DFT results

MACE-MPA-0 (machine-learned potential) predicts that monoclinic Hf₂ZrTiN₄ [#12] ([100] axis strained uniaxially by +1%) has a volume of 11.4 Å³ per atom. SCAN predicts that KTlZn2Bi2 [P-3m1] has a volume of 31.5 Å³ per atom.